formula  case  method  net spin on all the Hf atoms [electrons]  net spin on all the O atoms [electrons]  net spin on all the Ti atoms [electrons]
monoclinic hafnium(IV) oxide  interstitial titanium (Ti_i), q = +3, S = 1/2, approximately C1 symmetry  r2SCAN on HSE06 geometries  0.14  0.16  0.70